Computed values

crystal; system; method; scissile I–C bond length in the transition structure [Å]; lower limit for the imaginary reaction-coordinate frequency of the activated complex [cm⁻¹]
clean MgO(100) surface; etch step CF3I(g) → CF3 (on 2 Mg and 1 O) + I (on 2 Mg), with the surface's Mg-O parted (CF3I breaking its C-I bond), 1.41 nm² supercell; r²SCAN+rVV10; 2.76; 267